| Formula | Space group | System | Theory | Remark | Result |
|---|---|---|---|---|---|
| an isolated pair of neutral Mg and Ge atoms | - | lowest electronic state found, positive if the Ge end is positive | scalar-relativistic r²SCAN | - | dipole moment (1.1 Å apart) -1.25 D; dipole moment (1.2 Å apart) -1.47 D; dipole moment (1.3 Å apart) -1.72 D; dipole moment (1.4 Å apart) -2.03 D; dipole moment (1.5 Å apart) -1.03 D; dipole moment (1.6 Å apart) -1.42 D |
| α-cristobalite SiO2(101) surface with 4.9 single silanol groups per nm² | - | N atom (in C6H20HfN3O3Sn; bonded to 2 C, Sn and Hf) of the adsorbed product of the step Sn-O-H* + Hf(NMe2)4 → Sn-O-Hf(NMe2)3* + HNMe2 (earlier: SnCl4 binds at O-H and loses Cl as HCl, then H2O replaces the grafted group's Cl with OH, releasing HCl (three times)), surface concentration Γ = 0.61 nm⁻² | PBEsol ΔSCF on r²SCAN+rVV10 geometries | its lab check passed, but had no case like this; the product may have lower forms | core-level N 1s binding energy (from the vacuum level of the adsorbate-free surface, calibrated to one measured line) 404.69 eV |
| amorphous Ta2O5 | - | one He atom, at one cell's bottleneck, in a ring of 5 Ta and 5 O atoms, centred 1.88 Å from the nearest atom of the undisturbed glass, closest contact He to O 2.15 Å | rev-vdW-DF2 on r²SCAN+rVV10 geometries | not checked against measurements; a learned potential made the glass | barrier to permeation (highest point of the easiest path through the glass, relative to the free gas) 0.79 eV; barrier to diffusion (highest point of the easiest path through the glass, relative to the lowest site) 0.76 eV |
| a-Al2O3 with a surface OH coverage of 7.2 per nm² | - | reaction O-H* + MoCl5 → O-MoCl4* + HCl at a full inhibitor layer of hexafluoroacetylacetone (enol) (bound by Hhfac + OH* → C5HO2F6* + H2O; 2.7 per nm²), 1.11 nm² periodic slab model | rev-vdW-DF2//r²SCAN+rVV10 | not checked against measurements; one patch of a glass that a learned potential made; the slab has a lower form | transition-state energy (relative to the separated reactants) 2.14 eV; activation barrier (from the adsorbed state) 2.54 eV; shift of the transition-state energy by the inhibitor (inhibited less uninhibited surface, each at its best site) 3.15 eV; reaction energy (from the separated reactants to the adsorbed products) 1.72 eV; reaction energy (from the separated reactants to the separated products) 1.28 eV |
| gas-phase dissociation Nb(NtBu)(OH)3⁺ → Nb(NtBu)(OH)2 + OH⁺ | - | - | ωB97M-V//ωB97X-D3(BJ) | not checked against measurements | dissociation energy at 0 K 9.68 eV |
| decomposition of adsorbed CHNC to adsorbed CH and adsorbed CN on the Ru(0001) surface | - | - | RPBE//rev-vdW-DF2 | not checked against measurements | reaction energy (each species adsorbed separately) -0.91 eV |
| gaseous Zr(MeCp)(OH)3 | - | - | PBE0-D3(BJ) | - | shortest Zr-C distance (centre to ligand) 2.521 Å; longest Zr-C distance (centre to ligand) 2.562 Å; Zr-O distance (centre to ligand) 1.946 Å; intrinsic atomic orbital charge on the central Zr 1.58 e; Bader charge on the central Zr 2.53 e |
| intermetallic CuAl | C2/m, monoclinic | β = 125° | RPBE + defect scattering theory | not checked against measurements; this defect holds the excess only above a site fraction of about 6e-03 at 400 °C | residual resistivity per at.% of excess Al (dilute limit, with Al on Cu's site as the compensating defect, at the 2a Cu site) 2.87 μΩ cm |